Computed values

[r2SCAN shifted to the HSE06 gap] Ca2Bi2O2Se3 (space group No. 12): refractive index at long wavelengths = 3.15, electronic permittivity = 9.92, refractive index at 589 nm = 4.07, birefringence at long wavelengths = 1.105, birefringence at 589 nm = 2.093, onset of direct absorption at 1 per μm = 1.65 eV
[r2SCAN meta-GGA] MgTiPdAu (space group F-43m): interband ε2 (0.5 eV) = 74, interband ε2 (0.75 eV) = 28, interband ε2 (1 eV) = 19, interband ε2 (1.25 eV) = 17, interband ε2 (1.5 eV) = 15, interband ε2 (2 eV) = 14
[r2SCAN meta-GGA] Sc3Pt4Ge4 (space group No. 71): elastic constant (C11) = 240 GPa, elastic constant (C12) = 95.4 GPa, elastic constant (C13) = 103 GPa, elastic constant (C22) = 299 GPa, elastic constant (C23) = 106 GPa, elastic constant (C33) = 271 GPa
[r2SCAN meta-GGA] PdPtAl3 (space group No. 156): mean interband ε2 from 800 to 2500 nm = 13
[r2SCAN meta-GGA] LiLa5Si4ON10 (space group No. 1): bulk modulus = 143 GPa
[r2SCAN+U] NaUSiO5 (space group No. 15): electrons per atom (filled shells, U 6d) = 1.6, band centre from the valence band top (filled shells, U 6d) = -4.09 eV, electrons per atom (filled shells, U 5f) = 2.5, band centre from the valence band top (filled shells, U 5f) = -1.55 eV, electrons per atom (filled shells, Si 3p) = 0.9, band centre from the valence band top (filled shells, Si 3p) = -4.65 eV
[r2SCAN meta-GGA] CaMn6P4 (space group No. 187): states at the Fermi level = 0.52 per eV per atom
[r2SCAN+rVV10] Co5RhTe12 (space group No. 12): nearest neighbours (Co–Te) = 2.53 Å, nearest neighbours (Rh–Te) = 2.63 Å
[HSE06 hybrid DFT] Ba2SnBi2 (space group No. 36): calculated band gap = 0.24 eV
[r2SCAN+SOC] KSb(PO4)2 (space group No. 148): valence spin splitting = 0.00 meV, valence spin splitting coefficient α = 0.00 eV Å, conduction spin splitting = 0.00 meV, conduction spin splitting coefficient α = 0.00 eV Å
[r2SCAN meta-GGA] Hf3Mn2Pt (space group No. 123): shear modulus = 83.3 GPa, Young's modulus = 217 GPa, Poisson ratio = 0.30, density = 14.2 g/cm³, hydrostatic bulk modulus = 184 GPa, universal anisotropy index = 0.32
[r2SCAN+rVV10] NdSbOSe2 (space group No. 129): nearest neighbours (Nd–O) = 2.34 Å, nearest neighbours (Sb–Se) = 2.54 Å
[r2SCAN meta-GGA] GaNbS2 (space group No. 187): shear modulus = 35.7 GPa, Young's modulus = 87.2 GPa, Poisson ratio = 0.22, density = 4.79 g/cm³, hydrostatic bulk modulus = 51.8 GPa, universal anisotropy index = 1.5
[r2SCAN+rVV10] La4As2S9 (space group No. 60): distance to the next valence band = 0.00 eV
[r2SCAN meta-GGA] U3Ni2P4 (space group No. 12): field gradient Vzz (Ni) = 2.38 ×10²¹ V/m², field gradient's asymmetry (Ni) = 0.44, quadrupole coupling size (Ni) = 9.32 MHz, highest NQR line (Ni) = 4.81 MHz
[r2SCAN meta-GGA] Ho5Ir3 (space group No. 193): states at the Fermi level = 0.54 per eV per atom
[r2SCAN meta-GGA] K3LaNd2O6 (space group No. 12): mean electron mass = 0.76 electron masses
[r2SCAN meta-GGA] ScNiRuAl (space group No. 216): permittivity at 633 nm (ε1) = -0.05, permittivity at 633 nm (ε2) = 13
[r2SCAN meta-GGA] PdPtGe2 (space group No. 164): volume = 17.0 Å³ per atom
[r2SCAN meta-GGA] YbRuIrSi2 (space group I-4m2): reflectance (450 nm) = 42 %, reflectance (550 nm) = 45 %, reflectance (633 nm) = 47 %, reflectance (650 nm) = 46 %
[r2SCAN meta-GGA] Ag6ClF7 (space group R3): energy above hull = 40 meV/atom, cohesive energy = 2.89 eV/atom, density = 6.25 g/cm³
[r2SCAN shifted to the HSE06 gap] NaBiS2 (space group No. 166): refractive index at 589 nm (across c) = 3.32, refractive index at 589 nm (along c) = 3.00
[r2SCAN meta-GGA] TaAgAu (space group No. 129): states at the Fermi level per eV per atom of its element (Ta 5d) = 0.57, states at the Fermi level per eV per atom of its element (Ag 4d) = 0.031, states at the Fermi level per eV per atom of its element (Au 5d) = 0.073
[r2SCAN meta-GGA] Ti (space group No. 166): colour CIELAB (L*) = 80, colour CIELAB (a*) = 1, colour CIELAB (b*) = 3, colour CIELAB (C*) = 3